First-principles data

Within transition-state theory on rev-vdW-DF2//r2SCAN+rVV10, the reaction Ru(chd)(CO)3 → Ru(chd)(CO)2* + CO (Ru(chd)(CO)3 = tricarbonyl(1,3-cyclohexadiene)ruthenium) on amorphous Al2O3 with 7.2 OH per nm² (1.11 nm² cell, gas at 10 Pa) (remark: not checked against measurements; one patch of a glass that a learned potential made; other bonds change too; the slab has a lower form) is found to have a −kB d ln k_des/d(1/T) of the gaseous product at 250 °C of 0.13 eV and a lg(k_des/s⁻¹) for gaseous product desorption, T = 250 °C of 12.9.

W on Ti's site in amorphous TiN (mean over sites) was studied in PBEsol on r2SCAN geometries (remark: not checked against measurements; a learned potential made the glass; sites were chosen for an easy hop of the host's atom), where its impurity–vacancy binding energy with a neighboring V_Ti (positive values mean attraction) equals -0.05 eV.

The removal of one surface atom as H2O(g) on HF-adsorbed hydroxylated β-Ga2O3(010) (1.5 HF/nm² on a surface with 5.8 terminal and 5.8 bridging OH/nm²) (1.37 nm² cell) was studied in HSE06//r2SCAN+rVV10 (remark: not checked against measurements; an upper bound), where its removal energy of the most easily removed site found, with surface species providing any ligands equals 0.74 eV.

the solution-phase equilibrium NH3 + [Sn(NH3)3(H2O)2]²⁺ ⇌ [Sn(NH3)4]²⁺ + 2 H2O (solvent: water) was studied in ωB97M-V/SMD//B3LYP-D4 with 12 explicit outer waters plus a DLPNO-CCSD(T) correction found without them (remark: the same calculation in ωB97M-V/SMD missed its lab check; the method's mean absolute error on like measurements is 2.3 log units), where its log10 of the stability constant at 25 °C equals 1.1.

Within HSE06 on r2SCAN+rVV10 geometries, a free-standing (100) film of 6 cation layers cut from antipolar orthorhombic (Pbca) Hf0.5Zr0.5O2 (indexed on a 10.0 × 5.2 × 5.1 Å cell, Hf and Zr in alternate planes, 1×2 cell, bare) (remark: not checked against measurements; the k-mesh can miss a band edge) is found to have an IP (average of both sides) of 8.12 eV, an electron affinity referenced to the mean vacuum level of the two surfaces of 2.88 eV and a theoretical band gap Eg (counting any surface states) of 5.25 eV.

Within DD-r2SCAN, a Zn-on-B substitution in c-boron nitride (in its lowest form at each charge) (remark: not checked against measurements) is found to have a relaxation volume in charge state 0 of 9.5 Å³, a slope of the defect formation energy versus biaxial strain in the (001) plane (tensile positive) for charge state 0 of -382 meV/%, a strain derivative of the defect formation energy for uniaxial stress along [110] (tensile strain positive), charge state 0, minimum over defect orientations of -222 meV/% and a strain sensitivity of the defect formation energy under [110] uniaxial tensile stress, signed maximum over orientations (q = 0) of -164 meV/%.

An O atom (bonded to 2 Hf at 2.00 to 2.03 Å and 1 Ru at 2.32 Å; 2.4 Å into the amorphous HfO2 from the electrode's outer plane) in a stack of amorphous HfO2 film between (0001)-oriented ruthenium electrodes was studied in PBEsol ΔSCF on r2SCAN geometries (remark: atoms' shifts narrowly missed their lab check; one small model of the interface; the stack has a lower, rebuilt form; the shift's zero is unsure by a few tenths of an eV), where its ΔBE(O 1s) vs. the mean in amorphous HfO2 at 3–5.5 Å from the metal equals -0.17 eV, its O 1s binding energy shift due to initial-state effects, relative to the mean over O atoms in the amorphous HfO2 lying 3 to 5.5 Å from the metal equals 0.27 eV and its final-state (relaxation) component of the O 1s chemical shift referenced to the mean peak position in amorphous HfO2 at 3 to 5.5 Å from the metal equals -0.44 eV.

Within optB88-vdW//rev-vdW-DF2, the fragmentation of adsorbed SiH2I2 into adsorbed SiH2I and one iodine adatom on the Si-terminated (112) face of tetragonal MoSi2 with silicon predeposited at an areal density of 16.9 atoms/nm² (1.24 nm² cell) (remark: the same calculation in rev-vdW-DF2 missed its lab check on clean surfaces' barriers; the surface itself rearranges; the layer rearranges into a lower form than its reference; the layer has a lower arrangement that the search missed; counts from the reactant's rearranged layer) is found to have an energy barrier for the surface reaction from the adsorbed initial state of 0.25 eV and an Ea of the reverse step, with the products adsorbed apart as the reference of 1.66 eV.